{"compound": "BiAsTe₃", "space_group": "#11", "system": "electron carriers", "method": "HSE06 + spin-orbit coupling", "maximum PF/τ at 300 K [×10¹⁰ W/(m K² s)]": 11, "maximum PF/τ at 600 K [×10¹⁰ W/(m K² s)]": 20, "maximum PF/τ at 900 K [×10¹⁰ W/(m K² s)]": 26}
{"compound": "SrMoO4", "space_group": "P21/c", "system": "at 300 K", "method": "r2SCAN", "third- to second-order force ratio F3/F2 in percent at classical thermal displacements": 15, "four-phonon share of heat-carrying phonon scattering in per cent": 29, "Wigner coherence term as a percentage of total κL": 47}
{"compound": "BaLaNiNbO₆", "space_group": "#1", "method": "r2SCAN+U and HSE06", "remark": "signs depend on the cell's orientation", "piezoelectric modulus e31 [C m⁻²]": -0.03, "piezoelectric modulus e32 [C m⁻²]": -0.13, "piezoelectric modulus e33 [C m⁻²]": 0.17, "piezoelectric modulus e34 [C m⁻²]": 0.15, "piezoelectric modulus e35 [C m⁻²]": -0.21, "piezoelectric modulus e36 [C m⁻²]": 0.09}
{"compound": "chalcopyrite CuGaS2", "space_group": "I-42d", "system": "holes", "method": "r2SCAN + spin-orbit coupling", "maximum PF/τ at 300 K [×10¹⁰ W/(m K² s)]": 15, "maximum PF/τ at 600 K [×10¹⁰ W/(m K² s)]": 43, "maximum PF/τ at 900 K [×10¹⁰ W/(m K² s)]": 64}
{"compound": "In₄As₃P", "space_group": "#215", "system": "As 3d photoelectron line, reference: arsenic, in space group 166", "method": "r2SCAN", "EB measured from E_VBM [eV]": 40.11, "shift in binding energy [eV]": -1.59, "core-level shift excluding final-state screening [eV]": -1.77, "final-state part of the XPS binding energy shift [eV]": 0.18}
{"compound": "HfAu3", "space_group": "Pmmn", "method": "r2SCAN", "ωp (E ∥ a) [eV]": 4.6, "b-axis plasma energy [eV]": 5.8, "ħω_p,c [eV]": 3.7}
{"compound": "L12 ScAl₃", "method": "r2SCAN", "Raman scattering efficiency S of the strongest mode [×10⁻⁹ per cm per sr]": 0, "total Raman efficiency S_tot [×10⁻⁹ per cm per sr]": 0}
{"compound": "Sr6ZnNb2O12", "space_group": "C2/m", "method": "r2SCAN", "ΔEf [eV/atom]": -3.00}
{"compound": "PtOF₂", "space_group": "#29", "method": "r2SCAN + spin-orbit coupling", "remark": "The undoped crystal's own electrons and holes change the coefficient by 10 μV/K or more up to 10¹⁸ per cm³ at 600 K and up to 10²⁰ at 900 K, and the second set's often at heavier doping and lower temperature too. Those values, of which some even have their sign reversed, hang on the gap, and on giving electrons and holes the same relaxation time. r2SCAN usually makes a gap too narrow. HSE06 gives these bands a gap of 2.24 eV; The holes are so heavy that they may hop rather than move in bands, which the calculation assumes", "Seebeck coefficient at zero doping and 600 K with 1/τ(E) ∝ DOS(E) [μV/K]": -679, "Seebeck coefficient at zero doping and 900 K with 1/τ(E) ∝ DOS(E) [μV/K]": -475}
{"compound": "Hg₂CdTe₂S", "space_group": "#36", "method": "r2SCAN + spin-orbit coupling", "remark": "The undoped crystal's own electrons and holes change the coefficient by 10 μV/K or more up to 10¹⁸ per cm³ at 300 K, up to 10¹⁹ at 600 K and up to 10²⁰ at 900 K, and the second set's often at heavier doping and lower temperature too. Those values, of which some even have their sign reversed, hang on the gap, and on giving electrons and holes the same relaxation time. r2SCAN usually makes a gap too narrow. HSE06 gives these bands a gap of 0.47 eV", "relaxation-time-normalized electrical conductivity of the undoped crystal at 300 K [×10¹⁸ per Ω m s]": 0.14, "relaxation-time-normalized electrical conductivity of the undoped crystal at 600 K [×10¹⁸ per Ω m s]": 0.72, "relaxation-time-normalized electrical conductivity of the undoped crystal at 900 K [×10¹⁸ per Ω m s]": 1.6}
{"compound": "SrV₂F₁₂", "space_group": "#115", "system": "electron carriers", "method": "r2SCAN + spin-orbit coupling", "remark": "The electrons are so heavy that they may hop rather than move in bands, which the calculation assumes", "S (300 K, doping 1e+18 cm⁻³) [μV/K]": -738, "S (300 K, doping 1e+19 cm⁻³) [μV/K]": -540, "S (300 K, doping 1e+20 cm⁻³) [μV/K]": -342, "S (300 K, doping 1e+21 cm⁻³) [μV/K]": -157}
{"compound": "LuY₁₅O₂₄", "space_group": "#5", "method": "r2SCAN", "mean on-site force constant Φii of Lu [N/m]": 250, "mean on-site force constant Φii of Y [N/m]": 249, "mean on-site force constant Φii of O [N/m]": 165}
{"compound": "rock salt NbC", "space_group": "#225", "method": "r2SCAN", "energy below which phonons contribute half of the electrical resistivity at 77 K [meV]": 17}
{"compound": "Hf₃ZrO₈", "space_group": "#1", "system": "600 K", "method": "r2SCAN", "median MFP of heat-carrying phonons [nm]": 21, "median group velocity vg of the heat carriers [km s⁻¹]": 3.0, "median heat-carrier lifetime [ps]": 5.9}
{"compound": "KGa(SeO3)2", "space_group": "Pnma", "system": "at 600 K", "method": "r2SCAN", "third- to second-order force ratio F3/F2 in percent at classical thermal displacements": 22, "four-phonon share of heat-carrying phonon scattering in per cent": 30, "Wigner coherence term as a percentage of total κL": 48}
{"compound": "CaCrO₄", "space_group": "#63", "system": "free holes", "method": "r2SCAN + spin-orbit coupling", "S (600 K, doping 1e+18 cm⁻³) [μV/K]": 769, "S (600 K, doping 1e+19 cm⁻³) [μV/K]": 571, "S (600 K, doping 1e+20 cm⁻³) [μV/K]": 373, "S (600 K, doping 1e+21 cm⁻³) [μV/K]": 179}
{"compound": "Sc₄Se₅S", "space_group": "#12", "system": "300 K", "method": "r2SCAN", "median MFP of heat-carrying phonons [nm]": 30, "median group velocity vg of the heat carriers [km s⁻¹]": 2.2, "median heat-carrier lifetime [ps]": 13}
{"compound": "Mn₂TaS₆", "space_group": "#12", "method": "r2SCAN+rVV10", "rms vibrational amplitude of manganese along a single axis at T = 0 K [Å]": 0.045, "rms vibrational amplitude of tantalum along a single axis at T = 0 K [Å]": 0.038, "rms vibrational amplitude of sulfur along a single axis at T = 0 K [Å]": 0.051}
{"compound": "CaAl₂S₄", "space_group": "#66", "system": "300 K", "method": "r2SCAN", "third- to second-order force ratio F3/F2 in percent at classical thermal displacements": 16, "four-phonon share of heat-carrying phonon scattering in per cent": 13, "Wigner coherence term as a percentage of total κL": 7}
{"compound": "Cd₂SeS", "space_group": "#115", "system": "electron carriers", "method": "HSE06 + spin-orbit coupling", "S (300 K, doping 1e+18 cm⁻³) [μV/K]": -245, "S (300 K, doping 1e+19 cm⁻³) [μV/K]": -89, "S (300 K, doping 1e+20 cm⁻³) [μV/K]": -24}
{"compound": "SnNb₂O₆", "space_group": "#146", "system": "electron carriers", "method": "HSE06 + spin-orbit coupling", "remark": "The electrons are so heavy that they may hop rather than move in bands, which the calculation assumes", "maximum PF/τ at 300 K [×10¹⁰ W/(m K² s)]": 4.2, "maximum PF/τ at 600 K [×10¹⁰ W/(m K² s)]": 2.8, "maximum PF/τ at 900 K [×10¹⁰ W/(m K² s)]": 3.1}
{"compound": "Li₂O₂", "space_group": "#189", "system": "free holes", "method": "r2SCAN + spin-orbit coupling", "S (600 K, doping 1e+18 cm⁻³) [μV/K]": 763, "S (600 K, doping 1e+19 cm⁻³) [μV/K]": 564, "S (600 K, doping 1e+20 cm⁻³) [μV/K]": 368, "S (600 K, doping 1e+21 cm⁻³) [μV/K]": 182}
{"compound": "InHfSbO₆", "space_group": "#163", "method": "r2SCAN", "298 K rms displacement ⟨u_c²⟩^(1/2) of oxygen atoms [Å]": 0.078, "298 K rms displacement ⟨u_⊥c²⟩^(1/2) of oxygen atoms [Å]": 0.073}
{"compound": "Ag₃TaSe₃S", "space_group": "#160", "method": "r2SCAN+rVV10 and r2SCAN", "dominant Raman mode frequency [cm⁻¹]": 236, "percentage contribution of the strongest mode to the total integrated Raman intensity": 25, "Raman scattering efficiency S of the strongest mode [×10⁻⁹ per cm per sr]": 640, "total Raman efficiency S_tot [×10⁻⁹ per cm per sr]": 2500, "Tr(ε∞)/3": 5.05}